Calculated properties

## BaFI [F4̄3m]
PET-MAD-S 1.6 (machine-learned potential) results
remark: without LO-TO splitting
top optical phonon: 125 cm-1

## NbZrTi₂O₈ [I4̄m2]
MACE-MPA-0 (machine-learned potential) results
volume: 12.3 Å³/atom

## GdCu10P4 [C2/m]
PBE+U results
energy of formation: -0.26 eV/atom

## Nb₈Ni₂SnSi [P422]
PET-OMat-S (machine-learned potential) results
energy of formation: -0.16 eV/atom